Calculated properties

- InGaZnO4 (amorphous, quench rate = 3 K/ps), O atom (bonded to 1 Ga and 3 Zn; 3.48 Å from the defect) at interstitial H (charge +1; as a hydroxyl; nearest metals Ga at 2.3 Å, Zn at 2.4 Å, Zn at 2.5 Å, Ga at 2.6 Å and Zn at 3.2 Å): LAK on r²SCAN geometries (remark: such values missed their lab check; a learned potential made the glass; the sign means little, as η is near 1) quadrupole coupling C_Q of ¹⁷O 1.41 MHz